First-principles data

## Sr2LiPd4Sb3 (#115)
DFT-r2SCAN results
density of electronic states g(E) within roughly 0.4 eV on either side of the Fermi level: 0.412 states/eV per atom

## Nb4GeC2Sb (#187)
DFT-PBEsol results
density of electronic states g(E) within roughly 0.4 eV on either side of the Fermi level: 0.474 states/eV per atom

## HfZrAuAg (P4mm)
DFT (LDA) results
density of electronic states g(E) within roughly 0.2 eV on either side of the Fermi level: 0.532 states/eV per atom
mean magnitude of the group velocity on the Fermi surface: 4.698 10⁵ m/s

## YSeF (P63/mmc), (11-20) surface, 9.9 Å film
rev-vdW-DF2 results
remark: doubtful: it includes the strain energy of another functional's geometry
E_surf: 0.98 J m⁻²

## (100)-oriented SrAc2S2H4 surface (#139), 4.2 Å thin film
DFT-r2SCAN results
electron affinity χ: 1.71 eV

## Co4GaGe3 (#146)
DFT-r2SCAN results
density of electronic states g(E) within roughly 0.4 eV on either side of the Fermi level: 0.369 states/eV per atom
spin polarization near E_F: -10.18 %
largest local spin magnetic moment μ_spin: 0.859 Bohr magnetons

## ordered Sc0.875Al0.125N (#10), N-site O (O_{N}) (site 3 of 4), on 1 of 16 sublattice sites
r2SCAN+rVV10 results
substitution energy: -3.11 eV

## Pd3Bi (#51), neutral vacancy on the Pd sublattice (V_{Pd}) (site 3 of 4), bismuth-rich, 32 atoms/cell
MACE-MPA-0 (machine-learned potential) results
formation enthalpy: 0.24 eV